DFT results

formula & space group & method & shear modulus [GPa] & Young's modulus [GPa] & Poisson ratio & density [g/cm³] & hydrostatic bulk modulus [GPa] & universal anisotropy index \\
\hline
tetragonal TaPd3Pt4 & I4/mmm, #139 & DFT (r2SCAN) & 87.5 & 233 & 0.33 & 17.4 & 234 & 0.34 \\
orthorhombic Sc7Ru2Te2 & Imm2, #44 & DFT (r2SCAN) & 38.2 & 98.9 & 0.30 & 5.30 & 80.2 & 0.18 \\